Calculated properties

gaseous GeF(dmamp) (name: (1-dimethylamino-2-methyl-2-propoxo)fluorogermanium) was studied in G0W0@ωB97X-D3(BJ)//ωB97X-D3(BJ) (remark: not checked against measurements), where its ionization energy of occupied level 22, counted from the highest, degenerate levels grouped equals 20.7 eV, its ionization energy of occupied level 23, counted from the highest, degenerate levels grouped equals 22.3 eV, its ionization energy of occupied level 24, counted from the highest, degenerate levels grouped equals 23.2 eV, its ionization energy of occupied level 25, counted from the highest, degenerate levels grouped equals 23.9 eV, its ionization energy of occupied level 26, counted from the highest, degenerate levels grouped equals 24.7 eV and its ionization energy of occupied level 27, counted from the highest, degenerate levels grouped equals 29.3 eV.